Crystal & Symmetry & Theory & Remark & Formation energy per atom [eV/atom] \\
\hline
AuSi2 & #61 & optB88-vdW & doubtful: it includes the strain energy of another functional's geometry & 0.19 \\
Ag3InSnBi & #146 & OFR2 & doubtful: it includes the strain energy of another functional's geometry & 0.10 \\
SrAuBi & #194 & r2SCAN meta-GGA & - & -0.85 \\
In4SbAs3Sn4S4 & #160 & DFT (PBEsol) & - & -0.21 \\
AgYPo2 & Fd-3m & r2SCAN meta-GGA & - & -0.79 \\
SnGe4S2Te3 & #8 & SevenNet-l3i5 (machine-learned potential) & - & -0.17 \\
Pd2CuAl & #225 & RPA@r2SCAN & - & -0.65 \\
InAlTe3 & Pm-3m & DFT (PBEsol) & - & 0.05 \\
Cd2Pb2Sb3P & #5 & r2SCAN meta-GGA & doubtful: it includes the strain energy of another functional's geometry & 0.01 \\
TiCrC & #160 & DFT (PBEsol) & - & -0.35 \\
SrTl2MoWO8 & #160 & DFT (PBEsol) & - & -2.05 \\
La2PdAuO6 & #148 & vdW-DF-C09 & doubtful: it includes the strain energy of another functional's geometry & -2.04 \\
BaHg2BiSb & #11 & N12 & doubtful: it includes the strain energy of another functional's geometry & -0.35 \\
LaSi3 & Pm-3m & MACE-MPA-0 (machine-learned potential) & - & -0.16 \\
ScSnBr5 & #71 & DFT (PBEsol) & - & -1.35 \\
Ni3Cu3Sn2 & #47 & r2SCAN meta-GGA & - & -0.03 \\